{"compound": "β-Ga₂O₃", "system": "F-on-O substitution complexed with a Zn-on-Ga substitution, charge +1, spin 1/2, on the Ga site with 4 O at a mean 1.84 Å and the O site with 3 Ga at a mean 1.91 Å, about C1 symmetry, nucleus: Ga with 4 O at 1.82 to 1.90 Å, 1.9 Å from the atom with the most spin", "method": "HSE06", "remark": "the isotropic part lacks core polarization", "principal ⁶⁹Ga hyperfine value (smallest in size) [MHz]": -59.1, "principal ⁶⁹Ga hyperfine value (middle in size) [MHz]": -60.5, "principal ⁶⁹Ga hyperfine value (largest in size) [MHz]": -62.7}
{"compound": "wurtzite GaN", "space_group": "P6₃mc", "system": "Al-on-Ga substitution complexed with a Mn-on-Ga substitution, charge -1, spin 5/2, about C1 symmetry, nucleus: Ga with 4 N at 1.91 to 1.96 Å, 3.19 Å from the atom with the most spin", "method": "HSE06", "remark": "the isotropic part lacks core polarization", "principal ⁶⁹Ga hyperfine value (smallest in size) [MHz]": 7.66, "principal ⁶⁹Ga hyperfine value (middle in size) [MHz]": 8.38, "principal ⁶⁹Ga hyperfine value (largest in size) [MHz]": 9.84}
{"compound": "zinc-blende GaAs", "space_group": "F4̄3m", "system": "Ga-on-As antisite defect complexed with a N-on-As substitution, charge +1, spin 1/2, about C1 symmetry, nucleus: Ga with 1 N at 2.03 Å, 1 Ga at 2.46 Å and 2 As at 2.54 to 2.58 Å, 2.46 Å from the atom with the most spin", "method": "HSE06", "remark": "rough, as it's sensitive to the k-mesh; the isotropic part lacks core polarization", "principal ⁶⁹Ga hyperfine value (smallest in size) [MHz]": 26.4, "principal ⁶⁹Ga hyperfine value (middle in size) [MHz]": 29.8, "principal ⁶⁹Ga hyperfine value (largest in size) [MHz]": 72.0}